Within GGA-PBEsol, the (10-10) trigonal AuCu3Sn4 surface (space group P-3m1) (slab thickness = 11.0 Å) is found to have a WF of 4.31 eV. Within LDA, the (110) tetragonal ordered Sc0.5In0.5N surface (space group P4/mmm) (slab thickness = 6.9 Å) is found to have a WF of 4.03 eV. Within GGA-PBEsol, a neutral C-site vacancy (next to 3 Si and 1 Sn) in trigonal ordered Sn0.5Si0.5C (space group P3m1) (36-atom supercell) (remark: doubtful) is found to have a net spin magnetic moment per cell of 0.202 μB and a largest single-site spin moment (m_max) of 0.013 μB. Within MEAM (force field), the (110) surface of B2 CoFe (space group Pm-3m) (4.0 Å film) is found to have a γ_surf of 2.38 J/m^2. Within GGA-PBEsol, substitutional N on the S site in rhombohedral ordered Li2S0.5Se0.5 (space group R-3m) (substituted fraction x = 1/4) is found to have a net spin magnetic moment per cell of 0.941 μB and a largest single-site spin moment (m_max) of 0.513 μB. trigonal MgZn5O6 (space group P-3m1) was studied in MACE-MPA-0 (machine-learned potential), where its E_f equals -1.67 eV/atom. Within PBE+D3(BJ), the (11-20) surface of Si2CGe (space group P3m1) (6.9 Å film) (remark: doubtful: it includes the strain energy of another functional's geometry) is found to have a γ_surf of 0.64 J/m^2. the (111) Ge-I surface (19.7-Å-thick slab passivated with hydrogen) was studied in GGA-PBE, where its ionization potential (IP) equals 4.26 eV. Within GGA-PBEsol, P substituting for O (site 4 of 4) in Mg7ZnO8 (space group P2/m) (1 in 16) is found to have a substitution energy E_sub of 9.32 eV. An atomically thin sheet of orthorhombic CoSBr (space group Pmmn) (layer count 2) was studied in vdW-DF-cx, where its WF equals 5.51 eV. Within PBE0, substitutional Sn on the B site (3-fold site) in BIBO (BiB3O6) (substituted fraction x = 1/12) is found to have a calculated ε(lowest unoccupied) − ε(highest occupied) of 2.652 eV, a net spin magnetic moment per cell of 1 μB and a largest single-site spin moment (m_max) of 0.086 μB. A neutral Zr-site vacancy in C15 ZrZn2 (space group Fd-3m) (24-atom supercell) was studied in r²SCAN, where its mean outward relaxation of the nearest neighbours around the defect equals -0.021 angstrom and its largest atomic shift in the host crystal equals 0.227 angstrom. orthorhombic K2AgAs (space group Cmcm) was studied in GGA-PBE, where its calculated maximum gap around the Fermi energy equals 1.063 eV and its calculated ε(lowest unoccupied) − ε(highest occupied) equals 1.063 eV. Within GGA-PBEsol, tetragonal ordered Hf0.8Ti0.2N (space group I4/mmm) is found to have a DOS within ~0.4 eV of EF of 0.337 states/eV per atom. The (11-20) surface of niccolite (NiAs) (slab thickness = 7.2 Å) was studied in LDA, where its DOS within ~0.4 eV of EF equals 0.603 states/eV per atom. Within r²SCAN, a neutral P vacancy (site 3 of 3) in NaGe3P3 (space group Pmc21) (28-atom cell) (remark: doubtful: the cell, or its vacuum, may be too small for this result) is found to have a largest single-site spin moment (m_max) of 0.086 μB.